compound	symmetry	method	energy above hull [meV/atom]	density [g/cm³]
MgCr3O9	Cc	r²SCAN+U	113	2.71